DFT results

According to rev-vdW-DF2//r²SCAN+rVV10, an inhibitor layer of (3-aminopropyl)triethoxysilane (bound by APTES → SiC9H22NO3* + ½ H2) on bare Ru(0001) surface (A = 1.57 nm² per cell) (remark: r2SCAN+rVV10 missed its lab check on layers' densities and losses) has a ΔE per molecule added, θ = 0 → 0.6 nm⁻² of -2.45 eV, a ΔE per molecule added, θ = 0.6 → 1.3 nm⁻² of -1.78 eV and a ΔE per molecule added, θ = 1.3 → 1.9 nm⁻² of 0.50 eV. According to optB88-vdW on rev-vdW-DF2 geometries, an ordered monolayer of the phosphonic acid C12H27O3P (R-PO(OH)2 → RPO3H* + ½ H2, R = dodecyl) on bare Mo(110) (remark: not checked against measurements; a small difference, which magnifies errors) has a reaction energy per additional molecule as coverage goes from 3.58 to 4.09 nm⁻² (negative if favourable) of -4.3 eV and a reaction energy per additional molecule as coverage goes from 4.09 to 4.77 nm⁻² (negative if favourable) of -5.3 eV. At the rev-vdW-DF2 level, an ordered monolayer of the thiol C6HF5S (R-SH → RS* + H*, R = pentafluorophenyl, H* on a surface anion) on alpha-phase Al<sub>2</sub>O<sub>3</sub> with a clean exposed (0001) plane (remark: not checked against measurements; a small difference, which magnifies errors; at one density or more, a surface atom has sunk, which raises the work function, and another form may be as low) shows a reaction energy per additional molecule as coverage goes from 2.04 to 2.56 nm⁻² (negative if favourable) of -1.4 eV. According to RPBE//r²SCAN+rVV10, an inhibitor layer of butanethiol (bound by BuSH → C4H9S* + ½ H2) on bare TiN(100) (1.78 nm² cell) (remark: r2SCAN+rVV10 missed its lab check on layers' densities and losses) has a ΔE per molecule added, θ = 0 → 0.6 nm⁻² of -0.22 eV, a ΔE per molecule added, θ = 0.6 → 1.1 nm⁻² of -0.30 eV, a ΔE per molecule added, θ = 1.1 → 1.7 nm⁻² of -0.09 eV, a ΔE per molecule added, θ = 1.7 → 2.2 nm⁻² of -0.28 eV, a ΔE per molecule added, θ = 2.2 → 3.4 nm⁻² of -0.22 eV and a ΔE per molecule added, θ = 3.4 → 3.9 nm⁻² of 0.28 eV. According to optB88-vdW on rev-vdW-DF2 geometries, an ordered monolayer of the phosphonic acid C6H7O3P (R-PO(OH)2 → RPO3* + H2, R = phenyl) on pristine Cu(111) (remark: not checked against measurements; a small difference, which magnifies errors) has a reaction energy per additional molecule as coverage goes from 3.64 to 4.55 nm⁻² (negative if favourable) of -3.6 eV. According to ωB97M-V//r²SCAN+rVV10, an inhibitor layer of imidazole (bound by imidazole + OH* → C3H3N2* + H2O) on a-HfO<sub>2</sub> with a surface OH coverage of 6.7 per nm² (A = 1.19 nm² per cell) (remark: r2SCAN+rVV10 missed its lab check on layers' densities and losses; one patch of a glass that a learned potential made) has a ΔE per molecule added, θ = 0 → 0.8 nm⁻² of -0.01 eV, a ΔE per molecule added, θ = 0.8 → 1.7 nm⁻² of 0.46 eV and a ΔE per molecule added, θ = 1.7 → 2.5 nm⁻² of -0.09 eV. According to optB88-vdW on rev-vdW-DF2 geometries, an ordered monolayer of the phosphonic acid C8H19O3P (R-PO(OH)2 → RPO3H* + H*, R = octyl, H* on a surface anion) on bare rutile TiO2(110) (remark: not checked against measurements; sensitive to the slab's thickness; a small difference, which magnifies errors; at one density or more, not every molecule is bonded to the surface; at one density or more, protons moved, so the layer isn't quite the equation's product) has a reaction energy per additional molecule as coverage goes from 3.49 to 5.23 nm⁻² (negative if favourable) of -1.9 eV. According to HSE06-D3(BJ)//r²SCAN+rVV10, an inhibitor layer of (dimethylamino)dimethyl(octyl)silane (bound by SiMe2(nOct)(NMe2) + H* → SiC10H23* + C2H7N) on amorphous SiO2 with 4.1 OH per nm² (1.45 nm² cell) (remark: r2SCAN+rVV10 missed its lab check on layers' densities and losses; one patch of a glass that a learned potential made; the slab has a lower form) has a ΔE per molecule added, θ = 0 → 0.7 nm⁻² of -1.64 eV, a ΔE per molecule added, θ = 0.7 → 1.4 nm⁻² of -1.42 eV, a ΔE per molecule added, θ = 1.4 → 2.1 nm⁻² of -1.04 eV, a ΔE per molecule added, θ = 2.1 → 2.8 nm⁻² of -1.21 eV and a ΔE per molecule added, θ = 2.8 → 3.4 nm⁻² of -0.47 eV.